amorphous SiO2 with 1.4 free OH per nm², etch step (*O)2SiF2 + HF(g) → (*O)SiF3 + *OH (HF breaking the Si-O back bond, with a neighbouring group of the surface as the proton's relay; once the site has reacted with 1 HF), at the Si that starts bonded to F at 1.58, F at 1.58, O at 1.59 and O at 1.60 Å, whose 1.60 Å bond breaks, 1.45 nm² cell by transition-state theory on HSE06-D3(BJ)//r2SCAN+rVV10 with a ωB97M-V cluster correction (remark: r2SCAN+rVV10 missed its lab check on barriers; one patch of a glass that a learned potential made; one site of one small amorphous model; other bonds change too; the surface is metastable, as it has a lower form) -> log10 of the rate of crossing the barrier in s⁻¹ (from the gas at 1 Torr, per free site, 25 °C) -14.2, log10 of the rate of crossing the barrier in s⁻¹ (from the gas at 1 Torr, per free site, 250 °C) -6.7, log10 of the rate of crossing the barrier in s⁻¹ (from the gas at 1 Torr, per free site, 600 °C) -2.7, log10 of the rate constant of crossing the barrier in s⁻¹ (from the adsorbed state, 25 °C) -10.5, log10 of the rate constant of crossing the barrier in s⁻¹ (from the adsorbed state, 250 °C) -0.6, log10 of the rate constant of crossing the barrier in s⁻¹ (from the adsorbed state, 600 °C) 4.7
Si(100)-2×1 with the dangling bond of every dimer atom saturated by one Br, etch step (*Si)2(*SiBr)SiBr + H2O(g) → (*Si)2SiBr(OH) + *SiHBr (H2O breaking the Si-Si dimer bond), 1.18 nm² cell by transition-state theory on rev-vdW-DF2//r2SCAN+rVV10 (remark: r2SCAN+rVV10 missed its lab check on barriers) -> log10 of the rate of crossing the barrier in s⁻¹ (from the gas at 1 Torr, per free site, 25 °C) -21.9, log10 of the rate of crossing the barrier in s⁻¹ (from the gas at 1 Torr, per free site, 250 °C) -11.6, log10 of the rate of crossing the barrier in s⁻¹ (from the gas at 1 Torr, per free site, 600 °C) -6.0, log10 of the rate constant of crossing the barrier in s⁻¹ (from the adsorbed state, 25 °C) -16.4